Ba8Ag3Au [R-3m]
functional: r2SCAN+rVV10
minimum Ba–Au interatomic distance: 3.26 Å
minimum Ba–Ag interatomic distance: 3.32 Å

Al₃La₉O₂ [P3̄m1]
functional: r2SCAN
number of interstitial electrons per formula unit: 0.39

C₁₂H₁₁N₃O₃ [P1̄]
functional: r2SCAN+rVV10 shifted to the HSE06 gap
direct absorption edge (α = 1 μm⁻¹): 3.59 eV
calculated absorption edge offset above Eg: 0.09 eV
direct absorption edge (α = 10 μm⁻¹): 3.65 eV
direct absorption coefficient at 589 nm: 0.00 per μm
ideal solar cell efficiency for a 0.5 μm thick absorber with direct absorption only: 0.9 %

Ca₂Ge₂Sb [P4/mbm]
functional: r2SCAN+rVV10
atomic volume: 25 Å³/atom

RuPt2Sn4 [R-3m], 119Sn Mössbauer spectrum
functional: r2SCAN
average Mössbauer isomer shift (IS) referenced to CaSnO₃ or SnO₂: 1.90 mm/s

CeRb₂Se₃ [C2/m]
functional: r2SCAN+rVV10 shifted to the HSE06 gap
refractive index in the long-wavelength limit: 2.36
high-frequency dielectric constant: 5.57
refractive index at a wavelength of 589 nm: 3.45
long-wavelength birefringence: 0.195
birefringence at 589 nm: 1.042
direct absorption edge (α = 1 μm⁻¹): 2.04 eV

Au₄PtSc₅ [P4/mmm]
functional: r2SCAN
bulk modulus B: 123 GPa

NbV2Se6 [C2/m]
functional: r2SCAN+rVV10
mean Bader atomic volume of niobium: 13.1 Å3
mean Bader atomic volume of vanadium: 9.9 Å3
mean Bader atomic volume of selenium: 27.4 Å3

Sc2Au2Al [P4/mbm]
functional: r2SCAN
3d orbital population per Sc atom (occupied states): 1.9
normalized first moment of the occupied Sc 3d projected density of states about EF: -2.36 eV
5d orbital population per Au atom (occupied states): 9.5
normalized first moment of the occupied Au 5d projected density of states about EF: -5.46 eV
3p orbital population per Al atom (occupied states): 2.6
normalized first moment of the occupied Al 3p projected density of states about EF: -2.61 eV

YAc3P2N6 [P-3m1]
functional: r2SCAN + spin-orbit coupling
r2SCAN-calculated gap including spin-orbit effects: 1.50 eV

AlAu₄In₂Sr [R3̄m]
functional: r2SCAN
spectral extent of optical hyperbolicity: 0.01 eV
⟨ε2^inter⟩ (800–2500 nm): 44

AgCuO₄Rh [Imma]
functional: r2SCAN+U
worst-axis ρ0λ: 53.4 ×10⁻¹⁶ Ω m²
charge-current spin polarization Pj: -99 %

F₆HgLiRh [P3̄1c]
functional: r2SCAN
average Bader charge of Li: 0.92 e
average Bader charge of Hg: 1.39 e
average Bader charge of Rh: 1.68 e
average Bader charge of F: -0.67 e

AgF₆ScSr [P3̄1c]
functional: r2SCAN
Pugh ratio (K/G): 3.31
longitudinal speed of sound: 4.46 km s⁻¹
transverse wave speed cT: 2.07 km s⁻¹
vm: 2.33 km s⁻¹
θ_Debye: 273 K
κ_min: 0.74 W/mK

AsAu₂BaSe₄ [I222]
functional: r2SCAN+rVV10
σ_abs/V for a small spherical nanoparticle in water at λ = 400–700 nm: 11 μm²/μm³
σ_abs/V for a small spherical nanoparticle in water at λ = 700–1350 nm: 2.8 μm²/μm³

Au₅In₄Sn [I4/m]
functional: r2SCAN
calculated band gap in the presence of spin-orbit coupling: 0.00 eV